Calculated properties

formula	space group	case	functional	result
CoPdAg2In	P3m1, #156	under biaxial strain of +1.6% in the (0001) plane	r2SCAN	calculated band gap 0.00 eV
CaIr2Al3	P4/mmm, #123	-	r2SCAN	volume 16.4 Å³/atom
GeSi3	P-4m2, #115	-	GFN1-xTB (tight binding)	volume 22.6 Å³/atom
MoRu2IrAl2	I4mm, #107	-	r2SCAN	calculated band gap 0.00 eV